[r2SCAN+rVV10] clean InP(110), reaction Al(CH3)3(g) → Al(CH3)2* + CH3* (dissociative adsorption; Al(CH3)2 goes to the P atom and CH3 to the In atom) at two bonded surface atoms (bare In and bare P), 1.47 nm² cell: newly formed Al–P bond distance in the final state = 2.32 angstrom, newly formed C–In bond distance in the final state = 2.17 angstrom